DFT results

[r2SCAN] cubic rubidium boride RbB6 (space group Pm-3m): width of the transparency window above the lowest plasmon = 0.78 eV, hyperbolic bandwidth = 0.00 eV, chroma C* = 57, color coordinate L* = 31, a* (redness/greenness) = 50, b* (yellowness/blueness) = -28
[r2SCAN] Ca3LaTe4 (space group Pm-3m): width of the transparency window above the lowest plasmon = 0.11 eV, hyperbolic bandwidth = 0.00 eV, chroma C* = 11, color coordinate L* = 47, a* (redness/greenness) = -5, b* (yellowness/blueness) = -10
[r2SCAN+rVV10] tetragonal hafnium titanium nitride HfTiN2 (space group P4/mmm): width of the transparency window above the lowest plasmon = 0.00 eV, hyperbolic bandwidth = 0.00 eV, chroma C* = 33, color coordinate L* = 92, a* (redness/greenness) = -5, b* (yellowness/blueness) = 32
[r2SCAN] cubic bismuth scandium oxide Bi12ScO20 (space group I23): width of the transparency window above the lowest plasmon = 0.06 eV, hyperbolic bandwidth = 0.00 eV, chroma C* = 4, color coordinate L* = 50, a* (redness/greenness) = -1, b* (yellowness/blueness) = -4